DFT results

Sc₂WRuC₃ [Cm, monoclinic] was studied in r2SCAN meta-GGA, where its CIELAB lightness L* equals 75, its a* coordinate in CIELAB color space equals 1, its b* equals 8 and its CIELAB chroma C* equals 8. Within r2SCAN meta-GGA, Sc₄NiRh [C2/c, monoclinic] is found to have a CIELAB lightness L* of 73, an a* coordinate in CIELAB color space of 4, a b* of 2 and a CIELAB chroma C* of 5. Within r2SCAN meta-GGA, Ga₅Al₄ [I4/mmm, tetragonal] is found to have a CIELAB lightness L* of 97, an a* coordinate in CIELAB color space of 0.00, a b* of 0.00 and a CIELAB chroma C* of 0.00. Within r2SCAN meta-GGA, Hf4AuC2As [P-6m2] is found to have a CIELAB lightness L* of 68, an a* coordinate in CIELAB color space of 3, a b* of 1 and a CIELAB chroma C* of 3. Within r2SCAN+rVV10, Ba₂YSe₃ [C2/m, monoclinic] is found to have a CIELAB lightness L* of 37, an a* coordinate in CIELAB color space of -5, a b* of -14 and a CIELAB chroma C* of 14. Within r2SCAN meta-GGA, ScCuAs₂ [P4/nmm, tetragonal] is found to have a CIELAB lightness L* of 76, an a* coordinate in CIELAB color space of 3, a b* of 0.00 and a CIELAB chroma C* of 3. CaPd₂Ag₄ [I4/mmm, tetragonal] was studied in r2SCAN meta-GGA, where its CIELAB lightness L* equals 80, its a* coordinate in CIELAB color space equals 3, its b* equals 8 and its CIELAB chroma C* equals 9. Within r2SCAN meta-GGA, Hf6Ru5Ir [Immm] is found to have a CIELAB lightness L* of 74, an a* coordinate in CIELAB color space of 2, a b* of 4 and a CIELAB chroma C* of 4. Ti₂NiCu [P4/mmm, tetragonal] was studied in r2SCAN meta-GGA, where its CIELAB lightness L* equals 69, its a* coordinate in CIELAB color space equals 1, its b* equals -6 and its CIELAB chroma C* equals 6. Y4RuIn2 [C2/m] was studied in r2SCAN meta-GGA, where its CIELAB lightness L* equals 77, its a* coordinate in CIELAB color space equals 0.00, its b* equals 2 and its CIELAB chroma C* equals 3. Within r2SCAN meta-GGA, La₅Pd [Cmmm, orthorhombic] is found to have a CIELAB lightness L* of 86, an a* coordinate in CIELAB color space of -2, a b* of 5 and a CIELAB chroma C* of 5. Ti3Nb3Ge4 [Amm2] was studied in r2SCAN meta-GGA, where its CIELAB lightness L* equals 76, its a* coordinate in CIELAB color space equals 1, its b* equals 2 and its CIELAB chroma C* equals 2. Within r2SCAN meta-GGA, NiCuAl [P6₃/mmc, hexagonal] is found to have a CIELAB lightness L* of 75, an a* coordinate in CIELAB color space of -3, a b* of 0.00 and a CIELAB chroma C* of 3. Within r2SCAN meta-GGA, La2Au3Zn4Sn [P-4m2] is found to have a CIELAB lightness L* of 80, an a* coordinate in CIELAB color space of 0.00, a b* of 6 and a CIELAB chroma C* of 6. Ca₃Pt₆SiB₂ [R3̄m, rhombohedral] was studied in r2SCAN meta-GGA, where its CIELAB lightness L* equals 77, its a* coordinate in CIELAB color space equals 5, its b* equals 6 and its CIELAB chroma C* equals 8. Within r2SCAN meta-GGA, Zr₃Pt₂CuAl₃ [P6̄2m, hexagonal] is found to have a CIELAB lightness L* of 81, an a* coordinate in CIELAB color space of 1, a b* of 2 and a CIELAB chroma C* of 2.